[r2SCAN+rVV10] BeZnGe₂As₄ in No. 121: surface energy γ of the (001) face with its energetically favored termination = 0.623 J/m^2
[r²SCAN] Lu₃PbC₂ in No. 194: elastic shear modulus = 54 GPa, elastic modulus = 135 GPa
[r²SCAN] HoPdSn in No. 189: formation energy per atom = -0.99 eV/atom
[the study of adsorption in HSE06+D4 (starting from r2SCAN+rVV10's structures)] Bi₂Sn₃Te₆ in No. 166, (0001) surface plane: energy change on hydrogen adsorption using the HSE06 hybrid functional with Grimme's D4 dispersion = 1.21 eV
[r²SCAN] inverse spinel Mg2SnO4 in Imma: magnetic moment = 0.00 μ_B/atom
[G0W0 from r2SCAN] OsAsSe in P21/c, start: r²SCAN: minimum direct G0W0 band gap (r2SCAN starting point) = 1.56 eV, lowest direct bandgap relative to the fundamental bandgap (one-shot GW from r2SCAN) = 0.23 eV
[GGA-PBEsol] Pd₇B₃ in No. 186, (11-20) surface plane: surface energy σ = 1.84 J/m^2
[r²SCAN] Fe₃B₄ in No. 71, spin-restricted: volume per atom = 7.5 Å3/atom